Computed values

At the RPA@r2SCAN level, NaCaTa2N4 (P2/m, no. 10) shows an energy of mixing from CaTaN2 and NaTaN2 in the R-3m structure of -4.577 meV/atom.